{"formula": "BaCuInSi2", "sg": "I-4m2", "case": "cell parameters taken from BaCuAlSi2", "xc": "vdW-DF3-opt1", "N(E) within ~0.2 eV of E_F [states/eV per atom]": 0.204}
{"formula": "ScTiP2", "sg": "R-3m", "case": "at 10 GPa", "xc": "BEEF-vdW", "N(E) within ~0.2 eV of E_F [states/eV per atom]": 0.488, "mean Fermi velocity ⟨v_F⟩ [10⁵ m/s]": 4.520}
{"formula": "Cu2AlSi2", "sg": "P-3m1", "xc": "DFT-HSE06", "E_f [eV/atom]": 0.18}
{"formula": "Zr3Cu2", "sg": "I4/mmm", "case": "at 4 GPa", "xc": "DFT-HSE06", "N(E) within ~0.2 eV of E_F [states/eV per atom]": 0.596}
{"formula": "FeCo2AlC", "sg": "P4/mmm", "xc": "DFT-PBEsol", "N(E) within ~0.2 eV of E_F [states/eV per atom]": 0.658, "electron spin polarization in an energy window around E_F [%]": -26.61, "Voigt–Reuss–Hill shear modulus [GPa]": 141.9, "VRH-averaged elastic modulus E [GPa]": 359.3, "single-crystal elastic constant C11 [GPa]": 516.9, "single-crystal elastic constant C12 [GPa]": 121.9}
{"formula": "CaIn2Se4", "sg": "I422", "xc": "DFT-HSE06", "calculated minimum direct band gap [eV]": 2.534}
{"formula": "Sr2ScLaIr", "sg": "P4/mmm", "xc": "DFT-HSE06", "remark": "without LO-TO splitting", "highest phonon wavenumber at q = 0 (without LO–TO splitting) [cm-1]": 163}
{"formula": "TiNb3B4", "sg": "Pmm2", "xc": "DFT-PBEsol", "V/N [Å3/atom]": 11.0}